Computed values

crystal & system & method & P$_{sp}$ (half the switching charge along c) [μC cm⁻²] \\
\hline
wurtzite-structure ZnO with 12.5% cation-site occupancy by aluminum and 6.25% charge-compensating metal-site vacancies & 0 GPa, one Zn$_{39}$Al$_{6}$O$_{48}$ quasirandom supercell, spatially uniform +P to −P switching through P6_3/mmc & DFT-PBEsol & 83.4 \\
wurtzite Al0.67Sc0.33N with Y on 16.7% of the cation sites & (0001) film at +2% biaxial strain, one quasi-random Al24Sc16Y8N48 cell, uniform polarization reversal through the layered hexagonal structure & DFT-PBEsol & 66.2 \\